We ran r²SCAN+rVV10 on B1 CdS and found that its shear modulus G is 40 GPa and its Young's modulus E is 105 GPa. In experiments on CdS (P63mc), the Young's modulus is 45 GPa. In experiments on CdS (hexagonal, P63mc), the shear modulus is 15 GPa (polycrystal, 293 K).

When the (4-3-11) surface of TiAl12 (R-3) is calculated with DFT-r2SCAN (remark: on (4−3−11), next to Al and Ti), the r2SCAN E$_{act}$ for surface dissociation of N$_2$ (gas-phase initial state) is 0.30 eV and the N$_2$ dissociated-state energy with the fragments next to each other (r2SCAN meta-GGA) is -2.95 eV.

We ran DFT-r2SCAN on Ca3 Mg1 Se2 Te2 (Pmm2) and found that its magnetization M is 0.0 Bohr magnetons per atom.

When pyrostilpnite Ag$_3$SbS$_3$ is calculated with DFT-r2SCAN, the static dielectric constant for point-charge screening is 14.5.